Computed values

gas-phase reaction Ta(CH3)(NH2)2Cl2 + NH3 → Ta(NH2)3Cl2 + CH4; PBE0-D3(BJ)//ωB97X-D3(BJ) (remark: the same calculation in ωB97M-V missed its lab check on activation energies); Δ‡H at 298 K (singlet PES, referenced to separated reactants): 27.9 kJ/mol
rhodium (100) surface, bare before adsorption, with 0.9 × 10¹⁴ F atoms/cm² adsorbed, reaction 1/2 F2(g) → F(surface), 1.15 nm² cell; r2SCAN+rVV10 (remark: this method missed its lab check; its electronic state is in doubt); integral reaction energy at this coverage, averaged from zero coverage: -3.13 eV
gas-phase insertion SiH(N(CH3)2)3 + GeH2 → CH3N(CH3)Si(GeH3)(N(CH3)2)N(CH3)CH3; r2SCAN-D4//ωB97X-D3(BJ); enthalpy change from reactants to products at 298 K: -188.7 kJ/mol
the reaction Ru(cyclo[CCHCHCHCH])* → Ru* + cyclo[CCHCHCHCH]* on Al/Ru-terminated RuAl(110); harmonic transition-state theory on RPBE//rev-vdW-DF2 (remark: an adsorbate's ring lies on the surface, and has nearly left its metal; no saddle, and the path may rise further); decadic logarithm of the forward rate coefficient in s⁻¹ at 200 °C: -4.8; decadic logarithm of the forward rate coefficient in s⁻¹ at 300 °C: -1.6; decadic logarithm of the forward rate coefficient in s⁻¹ at 400 °C: 0.6
m-HfO2, Zr on the Hf site complexed with N on the O site (Zr_Hf–N_O), charge +2, spin 1/2, on the O site with 3 Hf at a mean 2.08 Å, about C1 symmetry, nucleus: O with 1 N at 1.38 Å, 2 Hf at 2.26 to 2.28 Å and 1 Zr at 2.28 Å, 1.38 Å from the atom with the most spin; DFT-HSE06; Np↑ − Np↓ in the atom's PAW sphere: 0.086 electrons
quartz (SiO2) [P3_221], Hf on the Si site complexed with Hf on the Si site (Hf_Si–Hf_Si), in its lowest form at each charge; DD-r2SCAN (remark: the pair may not be bound; not checked against measurements); acceptor ionization energy (0/-): 8.85 eV; pressure coefficient of the (0/-1) charge transition level with respect to the valence band edge: 50 meV/GPa; pressure derivative of the (0/-1) level depth below the conduction-band minimum: 79 meV/GPa
fluorinated monoclinic HfO2(-111), with 18.3 F per nm², reaction Hf(CO)* + CO(g) → Hf(CO)2* at a top Hf atom (originally bonded to 6 F; already out on the surface, 6.3 Å from its lattice site), in a rebuilt form of the surface, 1.31 nm² cell; rev-vdW-DF2//r2SCAN+rVV10 (remark: not checked against measurements; a state may be metastable; the surface has many rebuilt forms, and lower ones may exist; the surface is metastable, as it has a lower form); ΔE_rxn for the ligand-uptake step: -0.30 eV
Ge(100)-(2×1) with one OH–H pair on every dimer, OH all on the same side of the row, recoil ejection of H from the surface, kick along the outward normal to the H atom, which has 1 H-Ge bond to the surface and lies 0.66 Å below the highest atom, 1.28 nm² cell at 0 K; r2SCAN molecular dynamics (remark: this method missed its lab check on differences between elements' cohesive energies); minimum recoil energy for ejection: 3.22 eV; threshold recoil energy as a multiple of the removal energy without relaxation: 1.02
anatase TiO2 (I41/amd) containing 1.8×10²¹ cm⁻³ substitutional F on O sites (3.12% site fraction), periodic array of neutral dopants, at the undoped r2SCAN lattice, no spin-orbit coupling; DFT-r2SCAN (remark: not checked against measurements); energy shift upon doping of the lowest component of the split valence band maximum: -0.134 eV; spectral weight in the lowest-energy level arising from valence band edge splitting: 22 %; doping-induced shift of the second-lowest sublevel of the split valence band edge: -0.061 eV; VBM spectral weight (second split component from the bottom): 67 %
protolytic cleavage of a ligand from SnCl4 by (CH3)2NNH2 yielding Sn(CH3N(CH3)NH)Cl3 and HCl in the gas phase; transition-state theory with Eckart tunneling on ωB97M-V//ωB97X-D3(BJ) (remark: this method missed its lab check on rates); log₁₀ reaction probability per collision (100 °C, high-pressure limit): -12.4; log₁₀ reaction probability per collision (200 °C, high-pressure limit): -10.9; log₁₀ reaction probability per collision (300 °C, high-pressure limit): -10.0; log₁₀ reaction probability per collision (400 °C, high-pressure limit): -9.3
interfacial diffusion of Zr at the Rh(111)/α-Al2O3(0001) coincidence interface with Al termination, matched at 3:1 surface cells, rotated by 30°, Al2O3 strained by -2.2% and -2.2%; RPBE (remark: the same calculation in r2SCAN missed its lab check; an idealized interface; the cell's two interfaces act on each other across the thin layer); energy of Zr in the substitutional position above its ground-state configuration there: 0.00 eV
single O atom adsorbed on Au(111); r2SCAN+rVV10 (remark: this method missed its lab check on barriers); lowest hopping diffusion barrier: 0.520 eV
the reaction SiH3Cl* → SiH2Cl* + H* on Si-terminated CoSi2(111) precovered with 3.6 CO per nm², 1.12 nm² cell; optB88-vdW//rev-vdW-DF2 (remark: the same calculation in rev-vdW-DF2 missed its lab check on clean surfaces' barriers; DFT didn't follow the whole path); activation energy from the adsorbed reactant: 0.93 eV; reverse activation energy relative to the separately adsorbed products: 1.25 eV; transition-state energy relative to the gas-phase reactant: 0.44 eV
the reactant complex of the gas-phase protolysis Ir(EtCp)(CO)2 + HCl → IrCl(CO)2 + EtCpH, singlet; EtCpH: 1-ethylcyclopentadiene; PW6B95-D3(BJ)//ωB97X-D3(BJ) (remark: not checked against measurements); ΔH(298 K) relative to separated reactants: -27.6 kJ/mol
hydrogen interstitial (H_i) in amorphous In-Zn oxide with In:Zn = 2:1, 168-atom sample no. 4, Fermi level at the conduction band minimum, against ½H2; DD-PBE0 (remark: a learned potential made the glass; the activation energy is too high, to judge by measurements); sum of the lowest formation energy and the long-range migration barrier, charge +1: -0.15 eV
elementary step CH3CH2I* → CH2CH2I* + H* on C6H6-covered Mo(110) with 1.7 preadsorbed C6H6 per nm², 1.75 nm² cell; r2SCAN+rVV10//rev-vdW-DF2 (remark: the same calculation in rev-vdW-DF2 missed its lab check on clean surfaces' barriers; any barrier to entering the layer is left out; the saddle is mainly another motion than the bond's breaking; a reactant or product has no intact minimum; further bonds break past the saddle; the top lies below the separated reactants or products); transition-state energy relative to the gas-phase reactant: -1.43 eV
bixbyite In2O3, Hg on the In site (Hg_In), on the In site with 6 O neighbours at a mean 2.19 Å, net spin 0 μB at charge +1 and 1 μB at charge 0; HISS; generalised configuration coordinate offset ΔQ between the +1 and 0 charge states: 2.19 amu^½ Å; largest single-atom relaxation between charge states +1 and 0: 0.19 Å
wurtzite AlN, Si on the Al site complexed with O on the N site (Si_Al–O_N), charge +1, spin 1/2, about Cs symmetry, nucleus: Si with 3 N at 1.78 Å, part of the defect and with the most spin; r2SCAN on HSE06 geometries (remark: this charge is never the stable one); Voronoi spin population of the atom: 0.508 electrons
the reaction PtCl2(CO)2* → PtCl2(CO)* + CO* on Si-terminated PtSi(011) (axes b < a < c) precovered with 17.7 Pt per nm², 1.58 nm² cell; harmonic transition-state theory on r2SCAN+rVV10//rev-vdW-DF2 (remark: the same calculation in rev-vdW-DF2 missed its lab check on clean surfaces' barriers; the surface itself rearranges; may be too fast, as any rise to the separated fragments isn't counted); log10 of the reaction probability per gas-surface collision at 300 °C: 0.0
otherwise clean silicon (001)-(2×1) surface whose top atomic layer is germanium, reaction SiH2Cl* → SiHCl* + H* (decomposition of an adsorbed fragment; the group's H moves to a surface Ge atom that is two bonds from its site) at the two atoms of one dimer (Ge-SiH2Cl and Ge-Cl), 2.36 nm² cell; r2SCAN+rVV10 (remark: the reference surface relaxed to a lower form); zero-point vibrational energy (ZPVE) correction to the reaction energy: -0.04 eV
In-Ga-Zn oxide (amorphous, 5:1:6 metal atomic ratio), Zn atom (bonded to 4 O; 3.34 Å from the defect) at an O vacancy (charge 0; the missing O was bonded to 1 In and 2 Zn; nearest metals In at 1.3 Å, Zn at 1.7 Å, Zn at 2.7 Å, Zn at 2.8 Å and Zn at 3.2 Å); HSE06 on r2SCAN geometries (remark: such values missed their lab check; a learned potential made the glass; includes a lasting rearrangement of the glass); ⁶⁷Zn NQCC (C_Q): 32.0 MHz
C [Fd-3m], Mo on C's site, charge +2, Mo relaxed off the site, no free-carrier scattering; r2SCAN + T-matrix and Boltzmann transport (remark: this method missed its lab check on dopants that give free carriers); defect density threshold for 10% suppression of κph at room temperature: 8.6e+17 cm⁻³; defect density threshold for 50% suppression of κph at room temperature: 1.2e+19 cm⁻³
(2×1) Si(001) with H termination everywhere else, band of the bend of SiH bonded to three Si (2 modes per cell) at the reacting site after the step Ge2H6(g) → Ge2H5* + H* (at the two atoms of one dimer (bare Si and bare Si)), 2.4 nm² cell; rev-vdW-DF2 (remark: the product may have lower forms); ω_harm (intensity-weighted mean): 594 cm-1
monoclinic As2Se3 [P21/c], Er on As's site, on the 4e site with 3 Se neighbours at a mean 2.42 Å, with the pure elements as reservoirs; rev-vdW-DF2 with HSE06 band edges (remark: a lower state may be missing; not converged with the cell's size; the guest's 4f shell is frozen; not checked against measurements); defect formation energy with EF halfway between the VBM and CBM: -3.35 eV; favoured charge state with the Fermi energy at the middle of the band gap: 0.00 e
sapphire (Al2O3), Si on the Al site complexed with Ca on the Al site (Si_Al–Ca_Al), charge +1, spin 1/2, about C1 symmetry, nucleus: Si with 6 O at 1.80 to 1.84 Å, part of the defect, 5.28 Å from the atom with the most spin; PBEsol on HSE06 geometries; Voronoi spin population of the atom: 0.000 electrons
solid Fe(phen)2(CNS)2, molecular crystal, space group Pbcn, 4 formula units per primitive cell; rev-vdW-DF2; mean Fe-N bond length: 2.136 Å; shortest intermolecular nitrogen–hydrogen contact distance: 2.43 Å; shortest intermolecular sulfur–carbon contact distance: 3.23 Å; shortest intermolecular carbon–hydrogen contact distance: 2.58 Å; shortest intermolecular iron–carbon contact distance: 4.20 Å
an adatom of Ti on free-standing monolayer MoS2 (2H) under 2% biaxial compression; DFT-HSE06 (remark: a charge is only barely stable); preferred charge state when the Fermi level lies at the middle of the band gap: 1 e; upper end of the range of stable charges: 2 e; lowest thermodynamically stable charge state: -1 e
4-layer GaSe in the AbbA-BaaB-AccA-CaaC stacking order, sites lettered from the bottom, anions in capitals; DFT (LDA) (remark: not checked against measurements); vdW gap d_vdW between layers 1 and 2 from the bottom (atomic plane to atomic plane): 3.143 Å; vdW gap d_vdW between layers 2 and 3 from the bottom (atomic plane to atomic plane): 3.094 Å; vdW gap d_vdW between layers 3 and 4 from the bottom (atomic plane to atomic plane): 3.142 Å
solid Ru(C17H29)(C13H19) (C17H29 has SMILES CC(C)(C)c1cc(C(C)(C)C)[c-](C(C)(C)C)c1, C13H19 has SMILES C=C(C)[CH-]C1=CCC2CC1C2(C)C), molecular crystal, space group P212121, 4 formula units per primitive cell, hypothetical packing copied from the Fe analogue; rev-vdW-DF2; mean Ru-C bond length: 2.217 Å; shortest nonbonded H...H distance between molecules: 2.09 Å; shortest intermolecular carbon–hydrogen contact distance: 2.66 Å; shortest nonbonded C...C distance between molecules: 3.48 Å
In-Ga-Zn oxide (amorphous, 2:1:2 metal atomic ratio), O atom (bonded to 3 In and 1 Zn; 3.82 Å from the defect) at an O vacancy (charge 0; the missing O was bonded to 3 In and 1 Zn; nearest metals In at 1.7 Å, Zn at 1.8 Å, In at 2.1 Å, In at 2.6 Å and Zn at 3.5 Å); LAK on r2SCAN geometries (remark: such values missed their lab check; a learned potential made the glass); ¹⁷O C_Q: 1.93 MHz
Si vacancy near the Al2O3/4H-SiC(0001) interface, 0.8 Å into the 4H-SiC from interface 1, the Si face, (0001), of 4H-SiC against Al2O3, at a site bonded to 3 C + 1 O; DFT-HSE06 (remark: one site in one model; a metastable level; the defect moves or rebonds away from this site; this method missed its lab check; includes rebonding); optical charge-transition level from charge +2 to +1, relative to the 4H-SiC VBM: 2.67 eV; structural relaxation energy after vertical charging, q = +2 to q = +1: 0.73 eV; optical charge-transition level from charge +1 to +2, relative to the 4H-SiC VBM: 1.09 eV; structural relaxation energy after vertical charging, q = +1 to q = +2: 0.85 eV; mass-weighted structural difference between the equilibrium geometries in charge states +2 and +1: 3.9 amu^½ Å
SiH3 adsorbed on Si-terminated MnP-structured RhSi(011) (b < a < c) precovered with 8.8 Cl nm⁻², 1.58 nm² cell; RPBE//rev-vdW-DF2 (remark: the same calculation in rev-vdW-DF2 missed its lab check on clean surfaces; an adsorbed state may be short-lived); change in adsorption energy relative to the clean surface (positive = weaker binding): 0.70 eV